DFT results

## tin at the Σ5 (310)[001] symmetric tilt grain boundary in bcc tungsten, substituted for the most compressed W atom, one solute atom per 0.79 nm² of grain boundary
r²SCAN results
remark: this method missed its lab check
segregation energy from a substitutional site in bulk W (negative if bound): 0.00 eV